{"formula": "orthorhombic TaNb2Hg6In3", "sg": "Cmmm", "xc": "HSE06", "ΔHf [eV per atom]": 0.2}
{"formula": "rhombohedral Ge3Si11", "sg": "R3m", "xc": "r2SCAN", "ΔHf [eV per atom]": 0.0}
{"formula": "EuGe2-type BaSi2", "case": "+0.75% isotropic strain within the (10-10) plane", "xc": "SOGGA", "density of electronic states g(E) within roughly 0.2 eV on either side of the Fermi level [states/eV per atom]": 0.391, "Fermi-surface average of vF [10⁵ m/s]": 5.906, "elastic strain energy [meV/atom]": 1.009, "average in-plane stress (tensile positive) [GPa]": 0.836}
{"formula": "monoclinic BiSeBr", "sg": "P21/m", "case": "fixed BiTeBr cell", "xc": "revTPSS", "calculated energy gap [eV]": 1.4, "expt.": "unstrained BiSeBr (Pnma): optical gap 1.5 eV (light polarised E parallel to c)"}